- Zr2CoNiBi2 (space group P-4m2): HSE DOS near E_F (about ±0.2 eV) 0.318 states/eV per atom